Within rev-vdW-DF2//r²SCAN+rVV10, the etch step (*O)2SiF2 + H(g) → (*O)SiHF2 + *O• (H• breaking the Si-O back bond, from the Si side) on F-terminated α-quartz SiO2(0001) (9.7 F/nm²) (1.44 nm² cell) (remark: not checked against measurements) is found to have an E_ads of the reactant (negative if bound) of -0.06 eV and a reaction energy from separated reactants to product of 1.67 eV.

The etch step (*Ge)(*GeH)2Ge• + BCl3(g) → (*Ge)(*GeH)2GeCl + BCl2(g) (the dangling bond taking Cl from BCl3) on H-terminated Ge(110) (one H per surface Ge atom) (1.36 nm² cell) was studied in HSE06-D3(BJ)//r²SCAN+rVV10 (remark: not checked against measurements), where its E_ads of the reactant (negative if bound) equals -0.43 eV and its ΣE(isolated products) − ΣE(isolated reactants) equals 1.25 eV.

The reaction Ga-N-H* + AlCl3 → Ga-N-AlCl2* + HCl (next cycle's ligand exchange; following N-H* + GaMe3 → N-GaMe2* + CH4 and then N-GaMe2* + NH3 → N-GaMe(NH2)* + CH4 and then N-GaMe(NH2)* + NH3 → N-Ga(NH2)2* + CH4; the grafted Ga is bonded to one N and one NH2 of the surface) on β-Si3N4(0001) (NH2: 6.0/nm², NH: 6.0/nm²) (1.50 nm² cell) was studied in HSE06-D3(BJ)//r²SCAN+rVV10 (remark: not checked against measurements), where its E_ads before reaction (negative = bound) equals -2.97 eV and its final-state energy with the by-product desorbed, referenced to the isolated reactants (best site found) equals -1.07 eV.